rev-vdW-DF2 gives Co(tmeda) adsorbed on Co/Si-terminated CoSi(100) (tmeda: tetramethylethylenediamine) (remark: this method missed its lab check) a formation energy (reference phases: Co(s), CH4(g), NH3(g), H2(g)) of 4.52 eV.
r2SCAN+rVV10 predicts that monoclinic (P21/c) Hf0.5Zr0.5O2 with Sn on 6.25% of the cation sites (clamped to the polar phase's (111) plane at 0% biaxial strain, in its own lowest orientation, one quasi-random Hf15Zr15Sn2O64 cell) (remark: the monoclinic phase is strongly distorted) has a Sn effective coordination number of 5.9, a mean interatomic distance from Sn to its bonded neighbors of 2.072 Å, a Hf effective coordination number of 6.2, a mean interatomic distance from Hf to its bonded neighbors of 2.116 Å, a Zr effective coordination number of 6.2 and a mean interatomic distance from Zr to its bonded neighbors of 2.125 Å.
LAK on r2SCAN geometries gives an H atom (neighbours In at 1.97 Å (which has 6 O), In at 2.03 Å (5 O), In at 2.08 Å (4 O); nearest O at 2.61 and 2.62 Å) at an O vacancy holding two H (charge 0; as two H on metals; the missing O was bonded to 3 In; nearest metals In at 1.9 Å, In at 2.1 Å, In at 2.1 Å, In at 3.7 Å and In at 3.7 Å) in amorphous In-Ga-O with In:Ga = 3:1 (remark: such values missed their lab check, which had only other elements; a learned potential made the glass) a ²H quadrupolar coupling constant (C_Q) of -0.038 MHz and a η_Q of 0.23.
r2SCAN ΔSCF on HSE06 geometries gives an In atom (bonded to 5 O at 2.06 to 2.31 Å and 1 F at 2.27 Å; bonded to the added F; 6.6 Å into the amorphous In3GaZn2O8 from the interface) at an O vacancy with added 2 F (charge 0; 6.6 Å into the amorphous In3GaZn2O8 from the interface) in a stack of amorphous Al2O3 on amorphous In3GaZn2O8 (remark: atoms' shifts narrowly missed their lab check; one small model of the interface; includes a wider rearrangement of the stack) an In 3d binding energy shift relative to the average inside the defect-free amorphous In3GaZn2O8 of 0.05 eV.
LAK on r2SCAN geometries gives SnO2 (space group P42/mnm) with 1.56% of the O atoms replaced by Cl (8.6×10²⁰ cm⁻³) (periodically repeated neutral impurities of C_2v symmetry, r2SCAN lattice of the pure host, spin-orbit coupling not included) (remark: the same calculation in HSE06 missed its lab check; another form is close in energy, and other methods may prefer it) a Moss–Burstein shift from rigid-band filling of the pure host to the same electron concentration of 1.238 eV, an optical effective mass m*_opt from rigidly filling the undoped host's conduction band with as many electrons of 0.381 mₑ and a bare plasma frequency ω_p of the pristine host under rigid-band n-type doping to the same carrier density of 1.77 eV.
rev-vdW-DF2 predicts that F at a subsurface interstitial site of the Al/Ir-terminated IrAl(110) surface (F: 2.0 at./nm², strongest-binding site 2.15–4.3 Å deep) (remark: this method missed its lab check on pure metals) has a F absorption energy relative to gas-phase HF − ½ H2 (negative = exothermic) of 4.52 eV.
TASK on r2SCAN geometries gives 3C-SiC (space group F-43m) doped with 3.0×10²¹ cm⁻³ P occupying 6.25% of the C sites (periodically repeated neutral dopants, lattice constants fixed at the undoped r2SCAN values, no SOC) (remark: not checked against measurements) an E_F relative to the CB edge (undoped host, rigid bands, equal number of added electrons) of 1.031 eV and a DOS at the Fermi level in the rigid-band approximation (undoped host, same electron density) of 5.2e+21 per eV per cm³.
RPBE predicts that Si–vacancy pair on the Pd sublattice in palladium silicide in P-62m, No. 189 (remark: not checked against measurements; its lowest form is 2 × Pd vacancy plus Si interstitial; may not be converged with the cell's size; may depend on the cell's size; the crystal distorts easily, so it may depend on the cell) has a binding energy of the complex (2 × Pd vacancy and Si interstitial, positive if bound) of 0.07 eV.
DFT (LDA) gives polar orthorhombic (Pca21) HfO2 with Cd on 6.25% of the cation sites and compensating vacancies on 3.12% of the O sites (stress-free, one quasi-random Hf30Cd2O62 cell, single domain, axis 1 the long one and 3 along the polarization as counted from fluorite) (remark: not checked against measurements) a piezoelectric constant e33 of -1.22 C/m², a piezoelectric constant e31 of -0.92 C/m², a piezoelectric constant e32 of -1.29 C/m², a piezoelectric constant e15 of -0.06 C/m² and a piezoelectric constant e24 of 0.58 C/m².
ωB97M-V/C-PCM//B3LYP-D4 predicts that the reaction H2O + GeH2(SiH3)2 → GeH2(OH)(SiH3) + SiH4 in aqueous solution (1 mol dm⁻³ in pure water, undissociated forms, no explicit solvent) (remark: checked against only a few measurements) has a Gibbs free energy of reaction at 25 °C of -3.7 kJ/mol.
LAK on r2SCAN geometries predicts that an O atom (bonded to 1 Ga and 2 Zn at 1.80 to 1.93 Å) in amorphous Ga-Zn-O with Ga:Zn = 1:1 (sample 2, generated by quenching, no defect introduced) (remark: such values missed their lab check; a learned potential made the glass) has a NQCC C_Q for ¹⁷O of 5.00 MHz.
PBE0-D4//rev-vdW-DF2 predicts that solid Ni(C6H14PSe2)2 (C6H14PSe2 has SMILES CC(C)P(=[Se])([Se-])C(C)C) (molecular crystal, space group P21/c, Z = 2 in the primitive cell) (remark: the same calculation in rev-vdW-DF2 missed its lab check on differences between like compounds; melting and decomposition are ignored; this method overstates metal-organics' vapor pressures, on average over tenfold; a very soft mode may overstate the entropy and pressure) has a log10 of the vapor pressure in Pa at 25 °C of -8.5, a log10 of the vapor pressure in Pa at 200 °C of 1.6, a log10 of the vapor pressure in Pa at 250 °C of 3.3, a log10 of the vapor pressure in Pa at 300 °C of 4.6 and a sublimation temperature at 1 Torr vapor pressure of 487 K.